Calculations on a cubic RuS2 (100)/tetragonal SnO (001) junction with r2SCAN+rVV10 with HSE06 band edges yield a ΔEv (RuS2 relative to SnO) of -0.502 eV and a ΔEc (RuS2 relative to SnO) of 1.01 eV.
Calculations on a rhombohedral IrF3 (01-12)/rhombohedral GaF3 (01-12) junction with r2SCAN+rVV10 with HSE06 band edges yield a ΔEv (IrF3 relative to GaF3) of 4.32 eV and a ΔEc (IrF3 relative to GaF3) of -0.210 eV.
With r2SCAN+rVV10 with HSE06 band edges, we obtain for F-43m TaRuSb(110) on Fd-3m Si(110) a ΔEv (TaRuSb relative to Si) of -0.347 eV and a ΔEc (TaRuSb relative to Si) of -0.216 eV.
Calculations on P-3m1 SnS2(0001) on F-43m AlSb(110) with r2SCAN+rVV10 with HSE06 band edges yield a ΔEv (SnS2 relative to AlSb) of -1.56 eV and a ΔEc (SnS2 relative to AlSb) of -0.836 eV.
Calculations on a tetragonal CaO2 (001)/hexagonal MoSe2 (0001) junction with r2SCAN+rVV10 with HSE06 band edges yield a ΔEv (CaO2 relative to MoSe2) of -1.12 eV and a ΔEc (CaO2 relative to MoSe2) of 2.59 eV.
Calculations on a tetragonal AlGaAs2 (100) [zincblende (110)]/cubic CaO (100) junction with r2SCAN+rVV10 with HSE06 band edges yield a ΔEv (AlGaAs2 relative to CaO) of 2.82 eV and a ΔEc (AlGaAs2 relative to CaO) of -0.738 eV.
Calculations on P-43n Ag3PO4(110) on Fd-3m ZnCr2O4(110) with r2SCAN+rVV10 with HSE06 band edges yield a ΔEv (Ag3PO4 relative to ZnCr2O4) of 0.267 eV and a ΔEc (Ag3PO4 relative to ZnCr2O4) of -2.22 eV.
Calculations on an orthorhombic Ag5SbS4 (010)/orthorhombic CsPbBr3 (010) junction with r2SCAN+rVV10 with HSE06 band edges yield a ΔEv (Ag5SbS4 relative to CsPbBr3) of -0.0163 eV and a ΔEc (Ag5SbS4 relative to CsPbBr3) of -0.203 eV.
With r2SCAN+rVV10 with HSE06 band edges, we obtain for a monoclinic B4C (010)/cubic PoO2 (111) junction a ΔEv (B4C relative to PoO2) of 0.916 eV and a ΔEc (B4C relative to PoO2) of 2.53 eV.
Calculations on a tetragonal Zr3GeO8 (101)/orthorhombic BaSiN2 (010) junction with r2SCAN+rVV10 with HSE06 band edges yield a ΔEv (Zr3GeO8 relative to BaSiN2) of -3.29 eV and a ΔEc (Zr3GeO8 relative to BaSiN2) of -1.71 eV.
With r2SCAN+rVV10 with HSE06 band edges, we obtain for an orthorhombic BaMgF4 (010)/tetragonal CuGaSe2 (110) junction a ΔEv (BaMgF4 relative to CuGaSe2) of -5.13 eV and a ΔEc (BaMgF4 relative to CuGaSe2) of 2.97 eV.
With r2SCAN+rVV10 with HSE06 band edges, we obtain for a cuprite Cu2O (111)/orthorhombic KCuO2 (110) junction a ΔEv (Cu2O relative to KCuO2) of 1.58 eV and a ΔEc (Cu2O relative to KCuO2) of 0.594 eV.